At the r2SCAN level, an excess La atom in non-crystalline Si4O5N2 (most stable site in each amorphous cell, cell-averaged) (remark: not checked against measurements; a learned potential made the glass) shows a transition level above valence band (+3/+1) of 0.90 eV and a transition level above valence band (+1/0) of 3.55 eV.
According to PBEsol, cation–anion co-doped tetragonal HfO2 (P42/nmc) with Y on 6.25% of cation sites and H on 3.12% of anion sites (zero stress, one Hf30Y2O62H2 special quasirandom structure (SQS)) (remark: not checked against measurements) has a shortest edge of the pseudocubic cell of 5.056 Å, a middle edge of the pseudocubic cell of 5.066 Å and a longest edge of the pseudocubic cell of 5.160 Å.
At the PBEsol on HSE06 geometries level, the complex formed by Zr on the In site and Zn on the In site in cubic indium oxide (charge +1, spin 1/2, on the In site with 6 O at a mean 2.19 Å and the In site with 6 O at a mean 2.19 Å, about C1 symmetry, nucleus: Zr with 6 O at 2.06 to 2.19 Å, part of the defect, 6.17 Å from the atom with the most spin) (remark: the isotropic part is numerically unsure by about 3 MHz; the isotropic part lacks core polarization) shows an isotropic ⁹¹Zr hyperfine coupling a of 0.50 MHz.
At the r2SCAN level, a Si vacancy–H complex near the Si2N2O/Si(001) interface (distance from interface 1 into the Si: 3.5 Å) (remark: one site in one model; not checked against measurements) shows a binding energy (positive if bound) relative to a free H atom (charge -2 before and after) of 3.26 eV.
According to G0W0@ωB97X-D3(BJ)//ωB97X-D3(BJ), gaseous NiO(OH) (name: hydroxooxonickel) (remark: not checked against measurements) has a binding energy of occupied level 7 (counted from the highest, with levels of like energy grouped) of 12.2 eV, a binding energy of occupied level 8 (counted from the highest, with levels of like energy grouped) of 12.3 eV, a binding energy of occupied level 9 (counted from the highest, with levels of like energy grouped) of 12.3 eV, a binding energy of occupied level 10 (counted from the highest, with levels of like energy grouped) of 12.6 eV, a binding energy of occupied level 11 (counted from the highest, with levels of like energy grouped) of 12.8 eV and a binding energy of occupied level 12 (counted from the highest, with levels of like energy grouped) of 13.1 eV.
At the rev-vdW-DF2 level, N2(ads) → 2 N(ads) on Ir(111) covered with 7.8 NH nm⁻² (surface cell area 1.03 nm²) (remark: this method missed its lab check on clean surfaces' barriers; the layer rearranges into a higher form than its reference, and a lower one may exist; the layer has a lower arrangement that the search missed) shows an activation barrier from the adsorbed reactant of 3.51 eV.
According to PBEsol (partly with r²SCAN force constants) + T-matrix and Boltzmann transport, interstitial B in zinc-blende GaAs (F-43m) (charge -1, no free-carrier scattering, 1e20 defects/cm³) (remark: the same calculation in r2SCAN missed its lab check on dopants that give free carriers; the defect's scattering is probably a little low; from a small supercell, whose images affect the defect strongly) has a lattice thermal conductivity at 200 K of 17.4 W/(m K), a lattice thermal conductivity at 400 K of 10.8 W/(m K) and a lattice thermal conductivity at 600 K of 8.08 W/(m K).
According to r2SCAN, the (11-20) surface plane of Al3Pd2 (P-3m1, trigonal) (D513, slab thickness 16.9 Å, 1×1 in-plane cell relaxed, both faces terminated by Pd and Al, cleaved between layers 2.11 Å apart, for Al lying 2.11 Å below the outermost atom) has an outward displacement from the bulk site of 0.01 Å, a lateral displacement from the bulk site of 0.00 Å, a Bader charge of 1.84 e and a shortest Al-Pd distance of 2.501 Å.
At the PBEsol on rescaled r²SCAN geometries level, a free-standing (010) slab, 3.09 nm thick, of titanium disilicide (Fddd, orthorhombic) (45-atomic-layer slab, Si termination on both sides, each truncated 0.72 Å above the underlying Ti layer, axes chosen so that a < b < c) (remark: this method missed its lab check on elements' work functions) shows a work function of 4.52 eV.
According to RPBE on r²SCAN geometries, Li on the Ir site in iridium monosilicide (Pnma, orthorhombic) (remark: not checked against measurements) has a solution energy (against bulk Li and bulk Ir) of 0.42 eV.
At the PBE0-D3(BJ) on r²SCAN+rVV10 geometries level, the reaction Sr-O + H2 → Sr-H + H-O of one molecule with one Sr-O bond in amorphous phase of SrTiO3 (a single bond of length 2.55 Å selected for low TS energy, target Sr bound to 8 O, departing O bound to 2 Ti plus 2 Sr at 99°, 118° and 155° from the bond) (remark: barely checked against measurements; a learned potential made the glass; other bonds change too; probably about 0.2 eV too low, to judge by coupled cluster on molecules; the search is unsure in glasses with a metal; reducing the cations instead may be far more favourable; the attacked bond doesn't fully break) shows a transition-state energy (relative to the free gas and the empty glass) of 0.34 eV and an activation barrier (from the molecule's lowest state beside the bond) of 0.15 eV.
According to LAK on r²SCAN geometries, a Ga atom (bonded to 5 O; 3.46 Å from the defect) at an O vacancy holding one H (charge -1; as H on metal; the missing O was bonded to 1 In and 2 Ga; nearest metals Ga at 1.6 Å, Ga at 2.0 Å, In at 2.2 Å, Ga at 3.3 Å and Ga at 3.3 Å) in In-Ga-O in the amorphous phase (In:Ga at. ratio 1:5) (remark: such values missed their lab check; a learned potential made the glass; metals trap two of the electrons, and in HSE06 such forms are almost never as stable as charge +1) has a quadrupole coupling C_Q of ⁷¹Ga of -12.8 MHz.
At the ωB97X-D3(BJ) level, gaseous RuH(hfac)(CO)2⁺ (doublet, cation of: dicarbonyl(hexafluoroacetylacetonato)hydridoruthenium) shows a Ru-H distance (center to ligand) of 1.540 Å, a Ru-O distance (center to ligand) of 1.988 Å, a Ru-C distance (center to ligand) of 1.980 Å, a C-Ru-C angle of 98 degrees, a C-Ru-H angle of 78 degrees and a smallest C-Ru-O angle of 87 degrees.
At the HISS level, oxygen vacancy near the a-Al2O3/a-SiO2 interface (2.1 Å into the amorphous Al2O3 from interface 1, total charge 0, reaction: the O vacancy + H2 → 2 H on its cations) (remark: one path at one site in one model; not checked against measurements) shows a reaction energy (final less initial state) of -1.76 eV.
At the HSE06 level, an N vacancy near the interface of Si3N4 on polar GaN surfaces (in GaN, 6.0 Å from interface 2 (GaN (000-1), N face, against Si3N4), 4 Ga neighbours) (remark: one site in one model; a metastable level; this method missed its lab check) shows a vertical level above valence band of GaN (charge +3 to +2) of 1.40 eV and a relaxation energy after the vertical transition (charge +3 to +2) of 0.93 eV.
According to RPBE//rev-vdW-DF2, SiH2I adsorbed on Co/Si-terminated CoSi(100) precovered with 1.9 (EtCp) per nm² (1.56 nm² cell) (remark: the same calculation in rev-vdW-DF2 missed its lab check on clean surfaces) has a formation energy (against SiH4(g), HI(g) and H2(g)) of -1.68 eV.
According to r²SCAN+rVV10, the C interstitial in indium antimonide has a Bader charge of the C atom (defect charge 0) of -1.31 e.
According to r²SCAN+rVV10, the ligand transfer F* + B(CH3)3 → CH3* + BF(CH3)2, which hands CH3 to a top Al atom (originally bonded to 5 F) on 5-fold site of α-AlF3(01-12) (1.92 nm² surface cell) has a C-Al distance at the transition state (a bond that the reaction forms) of 2.03 Å, a B-F distance at the transition state (a bond that the reaction forms) of 1.60 Å, a B-C distance at the transition state (a bond that the reaction breaks) of 2.06 Å and a lower bound on the transition state's imaginary frequency of 169 cm-1.
According to r²SCAN+rVV10, a gain peak (mostly the O-H stretch of hydrogen-bonded OH bonded to two Zn) in the infrared difference spectrum (after less before, reacting groups only, field normal to the surface, 20 cm-1 line width) of the step O-SiH3* + H2O → O-SiH2(OH)* + H2 (earlier: SiH3(NiPr2) binds at O-H and loses NiPr2 as HNiPr2) on amorphous InGaZnO4 with 6.9 OH per nm² (1.2 nm² cell) (remark: such values missed their lab check in r2SCAN+rVV10; one small patch, and a learned potential made the glass; the product may have lower forms) has a harmonic wavenumber of 3646 cm-1.
At the ωB97M-V//ωB97X-D3(BJ) level, the gas-phase dissociation TiCl4(py)⁺ → TiCl3(py)⁺ + Cl (py: pyridine) (remark: not checked against measurements) shows a dissociation energy at 0 K of 0.57 eV.
At the r2SCAN level, BAs (F-43m) with Si on 3.12% of the B sites (1.1×10²¹ cm⁻³) (periodic array of neutral dopants, at the undoped r2SCAN lattice, no spin-orbit coupling) (remark: not checked against measurements) shows a band velocity relative to the undoped band's (corrected for the array's band folding, at the Fermi surface) of 0.98, a spectral weight kept by the unfolded band (at the Fermi surface) of 96 %, a share of the band on Si (at the Fermi surface) of 4.7 % and a share of the band on the replaced atom before doping (at the Fermi surface) of 1.4 %.
According to LAK on r²SCAN geometries, an O atom (bonded to 4 In at 2.13 to 2.26 Å) in In-Zn-O in the amorphous phase (In:Zn at. ratio 2:1) (quenched sample no. 3, free of defects) (remark: such values missed their lab check; a learned potential made the glass) has a quadrupole coupling C_Q of ¹⁷O of -2.88 MHz.
According to PBE0-D3(BJ) on r²SCAN+rVV10 geometries, one Kr atom in amorphous phase of Y2Si2O7 (lowest-energy site in one cell, centered 2.58 Å from the nearest atom of the pristine glass, shortest contact Kr–O 2.79 Å) (remark: not checked against measurements; a learned potential made the glass) has a solution energy (from the free gas, negative if bound) of 0.60 eV.
According to RPBE//r²SCAN+rVV10, the reaction N2H4 → NHNH2* + H* (dissociative adsorption) on Al(111) clean surface (1.10 nm² surface cell) (remark: r2SCAN+rVV10 missed its lab check on barriers) has an activation barrier (from the adsorbed state) of 1.16 eV, a transition-state energy (relative to the separated reactants) of 0.79 eV and a reverse barrier of 1.11 eV.
According to ωB97X-D3(BJ), the oxidative addition reaction Pt(CH3)2(CO) + HBr → PtH(CH3)2Br(CO) in the gas phase (remark: a species has a lower, rearranged form) has a reaction entropy at 298 K and 1 bar of -143.9 J/(mol K) and a zero-point contribution to the reaction enthalpy of 12.6 kJ/mol.
According to PBEsol on HSE06 geometries, the complex formed by Y on the Hf site and Ta on the Hf site in ferroelectric orthorhombic hafnium oxide (charge -1, spin 1/2, about C1 symmetry, nucleus: Hf with 7 O at 2.04 to 2.24 Å, 3.47 Å from the atom with the most spin) (remark: hardly checked against measurements for such a metal; the electron may be partly the host's own; the isotropic part lacks core polarization) has an isotropic ¹⁷⁷Hf hyperfine coupling a of 9.30 MHz and an axial ¹⁷⁷Hf hyperfine coupling b (A∥ = a + 2b) of -0.30 MHz.
According to r²SCAN on r²SCAN+rVV10 geometries, a C atom (in C12H29N3Ta; bonded to N and 3 C) of the adsorbed product of the step N-H* + Ta(NtBu)(NEt2)3 → N-Ta(NtBu)(NEt2)2* + HNEt2 on β-Si3N4(0001) with 6.0 NH2 and 6.0 NH per nm² (coverage 0.67 per nm²) (remark: the product may have lower forms) has a Bader charge of C (ground state) of 0.48 e, a Bader charge of C (with the core hole, counting its charge) of -0.64 e and an adsorbate's gain of Bader electrons with the core hole (which overstates the charge transfer) of 0.12.
According to HSE06 ΔSCF on r²SCAN+rVV10 geometries, an N atom (in C8H24HfN4; bonded to 2 C and Hf; one of 3 alike) of reacted Hf(NMe2)4 (turned into C8H24ClHfN4 (with Cl from the slab, on Ge)) on Ge(100)-(2×1):Cl with Cl–Ge–Ge–Cl dimers (adsorbed at an areal density of 0.78/nm²) (remark: not checked against measurements; other products may be lower) has a core-level N 1s binding-energy shift (relative to N bonded to 2 C and Hf in gaseous Hf(NMe2)4) of -0.25 eV.
At the HSE06-D3(BJ)//r²SCAN+rVV10 level, the reaction Sr* + 2 F* + 2 Zn(C2H5)2(g) → Sr vacancy + Sr(C2H5)2(g) + 2 ZnF(C2H5)(g) at a top Sr atom (originally bonded to 7 F) on (111) SrF2 (1.29 nm² surface cell) (remark: r2SCAN+rVV10 missed its lab check on which materials etch) shows an overall reaction energy per atom removed of 9.85 eV.
According to B3LYP-D4/C-PCM with 12 explicit outer waters, aqueous-phase [Ru(CH2N5)(OH)(H2O)4] (octahedral, singlet, ligand bound by 1 ring N; ligand, in any protonation state: 5-aminotetrazolate) has a mean bond length from Ru to the ligand's ring N of 2.000 Å, a mean bond length from Ru to hydroxide of 2.111 Å, a mean bond length from Ru to water of 2.172 Å, a number of hydrogen bonds donated to the outer waters of 7 and a number of hydrogen bonds accepted from the outer waters of 9.
According to r²SCAN on HSE06 geometries, the complex formed by P on the N site and Mn on the Ga site in gallium nitride (+1 charge state, S = 3/2, symmetry close to Cs) has a net spin on all the Ga atoms of 0.12 electrons, a net spin on all the Mn atoms of 2.91 electrons, a net spin on all the N atoms of 0.08 electrons and a net spin on all the P atoms of -0.11 electrons.
According to PBEsol, Ta-vacancy-assisted migration of Ta-site Re in theta-tantalum nitride (path: the lowest for long-range travel within one plane) (remark: a rival form or path lies close; not checked against measurements) has a lowest principal value of the saddle's elastic dipole less the ground state's orientation average (positive if it expands the crystal) of 7.0 eV, a middle principal value of the saddle's elastic dipole less the ground state's orientation average (positive if it expands the crystal) of 9.7 eV and a highest principal value of the saddle's elastic dipole less the ground state's orientation average (positive if it expands the crystal) of 20.7 eV.